| Formula | System | Functional | Remark | Result |
|---|---|---|---|---|
| wurtzite GaN co-doped with Zn (16.7% of cation sites) and Ge (16.7% of cation sites) | zero external stress, single Ga₃₂Zn₈Ge₈N₄₈ SQS cell, concerted ferroelectric switching via layered hexagonal geometry | r²SCAN+rVV10 | - | average displacement of the anions with respect to the cations 1.283 Å; average effective charge carried by an anion during switching -2.97 e |
| amorphous In-Ga-Zn oxide (In:Ga:Zn = 3:1:1) | Zn atom (with a share of the trapped electrons; neighbours O at 1.98 and 1.99 Å; nearest metal In at 2.55 Å; 5.41 Å from the defect) at interstitial H (charge -1; as a hydroxyl; nearest metals Ga at 2.5 Å, In at 2.7 Å, Ga at 2.7 Å, In at 2.9 Å and Ga at 3.1 Å) | r²SCAN ΔSCF | not checked against measurements; a learned potential made the glass; it may ionize in a larger cell; metals trap two of the electrons, and in HSE06 such forms are almost never as stable as charge +1; includes a lasting rearrangement of the glass; without the cell's charged background, about 0.2 eV higher per unit of positive charge | zinc 2p core-level binding energy minus its mean value in the film without defects 0.27 eV |
| amorphous indium zinc oxide with an atomic In:Zn ratio of 1:5 | Zn atom (bonded to 4 O; 3.93 Å from the defect) at an O vacancy (charge 0; the missing O was bonded to 1 In and 3 Zn; nearest metals Zn at 1.3 Å, Zn at 1.5 Å, Zn at 2.1 Å, In at 2.6 Å and In at 3.4 Å) | r²SCAN | such values missed their lab check; a learned potential made the glass; includes a lasting rearrangement of the glass | ⁶⁷Zn C_Q -12.4 MHz; ηQ 0.24 |
| borophosphosilicate glass (BPSG) with 3 B and 2 P atoms per 14 Si atoms (Si₂₈B₆P₄O₇₅ cell) | reaction B-O + HBr → B-Br + H-O of one molecule with one B-O bond, one typical site, d(B–O) = 1.36 Å, ∠B–O–Si = 137°, attacked B coordination 3 O, leaving O coordination 1 B + 1 Si | r²SCAN+rVV10 | not checked against measurements; the glass is a bond-switching model | ΔE(free molecule + empty glass → pre-reaction complex) 0.13 eV |